HSE06 (partly with r2SCAN force constants) + T-matrix and Boltzmann transport predicts that a Zn interstitial in 4H-CSi (4H polytype, +2 charge state, defect concentration 1×10²⁰ cm⁻³, free-carrier scattering neglected) (remark: the same calculation in r2SCAN missed its lab check on dopants that give free carriers; the defect's scattering is probably a little low) has an avg. phonon-defect scattering rate (ΔIFC only, f = 2 THz) of 0.078 ns⁻¹, an avg. phonon-defect scattering rate (ΔIFC only, f = 3 THz) of 0.45 ns⁻¹, an avg. phonon-defect scattering rate (ΔIFC only, f = 4 THz) of 1.7 ns⁻¹, an avg. phonon-defect scattering rate (ΔIFC only, f = 6 THz) of 14 ns⁻¹, an avg. phonon-defect scattering rate (ΔIFC only, f = 8 THz) of 91 ns⁻¹ and an avg. phonon-defect scattering rate (ΔIFC only, f = 12 THz) of 170 ns⁻¹. r2SCAN predicts that a Cd dopant on a Mg site in MgO (magnesium oxide) (most stable configuration of each charge state) (remark: the supercell may bias an open shell's anisotropy; not checked against measurements) has an algebraically smallest eigenvalue of P$_{ij}$, the elastic dipole tensor, in the +1 charge state with E$_{F}$ at the valence-band edge (positive if the crystal expands) of 8.1 eV, an intermediate principal component of the defect elastic dipole in charge state +1, Fermi energy at the valence-band maximum, positive for a defect that expands the host of 8.1 eV and a highest principal component of the elastic dipole tensor, P$_{max}$ (charge state +1, Fermi level at the valence band maximum, positive for expansion of the host) of 11.0 eV. CCSD(T) with measured sublimation enthalpies gives the reaction Mo(CH2CHCH2)Cp(CO)2(g) + 6 O3(g) → Mo(s) + 10 CO2(g) + 5 H2(g) a reaction enthalpy at 298 K of -48.37 eV. HSE06 + Boltzmann transport with a constant relaxation time gives Y$_{2}$Ni$_{3}$Si$_{5}$ (yttrium nickel silicide) (space group Ibam) (relaxed using the r2SCAN functional, c the shortest axis and b the longest) (remark: the same calculation in r2SCAN missed its lab check on Hall coefficients for a constant mean free path) an ordinary R$_{H}$ at 295 K (H ∥ a, low-field limit, negative if electron-like) of 5.27 ×10⁻¹⁰ m³/C, a low-field ordinary Hall constant at 295 K for a field applied along the b direction (positive if hole-like) of 8.02 ×10⁻¹⁰ m³/C, a low-field ordinary Hall coefficient R$_{H}$ at 295 K for B ∥ c of 14.9 ×10⁻¹⁰ m³/C and a direction-averaged ordinary low-field Hall coefficient R$_{H}$ at 295 K (negative for electrons) of 9.41 ×10⁻¹⁰ m³/C. detailed balance with unit sticking on r2SCAN+rVV10//rev-vdW-DF2 gives Ru(EtCp)(dmpd) adsorbed on Ru(10-11) (dmpd: 2,4-dimethylpentadienyl) (remark: the same calculation in rev-vdW-DF2 missed its lab check on binding energies) a log10(k$_{d}$/s⁻¹) for desorption at 200 °C of -6.9, a log10(k$_{d}$/s⁻¹) for desorption at 300 °C of -2.5 and a log10(k$_{d}$/s⁻¹) for desorption at 400 °C of 0.5. r2SCAN gives germanium (space group Fd-3m) substitutionally doped with bismuth to 8.1×10²⁰ atoms/cm³ (1.85 atomic percent) (periodic neutral impurities, r2SCAN lattice of the undoped host, spin-orbit coupling neglected, conduction band minimum taken at the L point) (remark: not checked against measurements; the sampled k-points may miss some valleys) a Fermi energy measured from the bottom of the conduction band in the dopant-free host with as many added electrons and a uniform neutralizing background of 0.432 eV. RPBE on rescaled r2SCAN geometries predicts that a free-standing 0.66 nm thick (100) film of TaP (space group I41md) (4 atomic layers) has a Fermi-level DOS per atom of 0.469 states/(eV atom). r2SCAN+rVV10//rev-vdW-DF2 gives CH$_{3}$(ads) on tetragonal WSi$_{2}$(112), Si termination (1.24 nm² of surface per periodic cell) (remark: not checked against measurements; the surface itself rearranges; at best metastable in rev-vdW-DF2) an average binding energy per adsorbate at 11.3 per nm², with negative meaning bound of -1.70 eV. transition-state theory on r2SCAN+rVV10 predicts that the reaction [C6H5N]H* + HfCl4 → [C6H5N]HfCl3* + HCl at a full inhibitor layer of aniline (bound by aniline + OH* → C6H6N* + H2O; 3.6 per nm²) on wurtzite CoO(0001) with 5.7 bridging OH per nm² (a model of native cobalt oxide) (A = 1.40 nm², P = 10 Pa) (remark: not checked against measurements; from a constrained structure, not a true saddle; other bonds change too; the products lie above the transition state; with estimated vibrations) has a log10 of net reaction events per site per second at 150 °C, disregarding competing reactions of -31.0, a log10 of net reaction events per site per second at 250 °C, disregarding competing reactions of -22.0 and a log10 of net reaction events per site per second at 350 °C, disregarding competing reactions of -16.0. r2SCAN gives a Hg dopant on a Si site in β-N$_{4}$Si$_{3}$ (space group P6$_{3}$/m) (most stable configuration of each charge state) (remark: the supercell may bias an open shell's anisotropy; not checked against measurements) a rate of change of formation energy with (001) in-plane biaxial tensile strain at charge 0 of -383 meV/%, a minimum ∂E$_{form}$/∂ε over orientations, uniaxial tension along [100] with lateral relaxation, charge state 0 of -195 meV/% and a dE_f/dε for uniaxial stress ∥ [100] (ε > 0 in tension, q = 0, max. over orientations) of -21 meV/%. r2SCAN+rVV10 gives a shorted capacitor of tetragonal (P4mm) BaTiO3 (001) between RuO2-ended SrRuO3(001) electrodes (17 cation planes thick, ending in BaO, cubic perovskite SrRuO3 strained to fit the film, abrupt single-domain model, with Sr in place of all the outermost cations at its top interface, polarized away from the top interface, planes counted from the interface that the polarization points away from) (remark: not checked against measurements) a PDOS of cation plane 1 at the Fermi level of 0.034 per eV per cation, a PDOS of cation plane 2 at the Fermi level of 0.038 per eV per cation, a PDOS of cation plane 3 at the Fermi level of 0.0013 per eV per cation, a PDOS of cation plane 4 at the Fermi level of 0.0017 per eV per cation, a PDOS of cation plane 5 at the Fermi level of 3.2e-05 per eV per cation and a PDOS of cation plane 6 at the Fermi level of 9.4e-05 per eV per cation. ωB97M-V//PBE0-D3(BJ) gives the gas-phase reaction NiCl2(PMe3)2 → NiCl(PMe3)2 + Cl (remark: a ground state's spin is unsure) a bond dissociation enthalpy (BDE) at 298 K of 329.4 kJ mol⁻¹, a ΔG (298 K, 1 bar) of 280 kJ mol⁻¹, a ΔG (500 K, 1 bar) of 247 kJ mol⁻¹ and a ΔG (700 K, 1 bar) of 216 kJ mol⁻¹.